Within HSE06 on r2SCAN geometries, a Ga atom (bonded to 5 O; to 6 O without the defect; 2.46 Å from the defect) at an O vacancy holding one H (charge +1; as H on metal; the missing O was bonded to 1 In, 1 Ga and 2 Zn; nearest metals Zn at 1.9 Å, Zn at 1.9 Å, In at 2.2 Å, Ga at 2.5 Å and Ga at 3.6 Å) in a-In–Ga–Zn–O with cation ratio In:Ga:Zn = 1:4:1 (remark: such values missed their lab check; a learned potential made the glass; the sign means little, as η is near 1) is found to have a ⁷¹Ga quadrupole coupling C_Q (eQV_zz/h) of -18.6 MHz.
A Ga atom (bonded to 4 O at 1.84 to 1.88 Å) in amorphous GaZnO_x (Ga/Zn = 1/2) (undefected host, quenched structure no. 4) was studied in HSE06 on r2SCAN geometries (remark: such values missed their lab check; a learned potential made the glass), where its ⁷¹Ga quadrupole coupling C_Q (eQV_zz/h) equals -18.7 MHz.